When Os diffusing by the vacancy mechanism in vanadium nitride V2N (P-31m) (replacing vanadium, with a vanadium-site vacancy as its partner) is calculated with r²SCAN, the q_Bader(Os) at the transition state is -0.33 e, the m_Os at the TS is 0 Bohr magnetons, the V_rel (saddle point) is 1.6 Å3, the d_min(Os-N) at the TS is 2.00 Å and the d_min(Os-V) at the TS is 2.30 Å.
We ran r²SCAN on Os diffusing by the vacancy mechanism in zirconium nitride ZrN (Fm-3m) (replacing zirconium, with a zirconium-site vacancy as its partner) (remark: a structure wasn't relaxed in its final electronic state) and found that its q_Bader(Os) at the transition state is -0.14 e, its m_Os at the TS is 0 Bohr magnetons, its V_rel (saddle point) is 4.9 Å3 and its d_min(Os-N) at the TS is 1.99 Å.
When Os diffusing by the vacancy mechanism in molybdenum carbide Mo2C (Pbcn) (substituting for Mo, with an Mo vacancy partner, cell setting a < c < b) is calculated with r²SCAN, the net atomic charge of Os from Bader analysis, lowest-energy state is 0.01 e, the m_Os, lowest-energy state is 0 Bohr magnetons, the ΔV_rel (ground state) is -5.7 Å3 and the shortest Os–C interatomic distance in the most stable configuration is 2.06 Å.
We ran r²SCAN on Os on Ru's site in RuSi (Pm-3m) and found that its Os Bader charge is -1.26 e, its Os site moment, m(Os) is 0 Bohr magnetons, its defect relaxation volume is 0.6 Å3, its d_min(Os-Si) is 2.53 Å and its d_min(Os-Ru) is 2.92 Å.
When Os diffusing by the vacancy mechanism in titanium carbide TiC (Fm-3m) (replacing carbon, with a carbon-site vacancy as its partner) is calculated with r²SCAN, the net atomic charge of Os from Bader analysis, lowest-energy state is -1.12 e, the m_Os, lowest-energy state is 0 Bohr magnetons, the ΔV_rel (ground state) is 15.9 Å3, the shortest Os–Ti interatomic distance in the most stable configuration is 2.16 Å and the shortest Os–C interatomic distance in the most stable configuration is 2.52 Å.
When Os on the C site (OsC) in tantalum carbide Ta2C (P-3m1) is calculated with r²SCAN, the Os Bader charge is -1.87 e, the Os site moment, m(Os) is 0 Bohr magnetons, the defect relaxation volume is 17.7 Å3 and the d_min(Os-Ta) is 2.32 Å.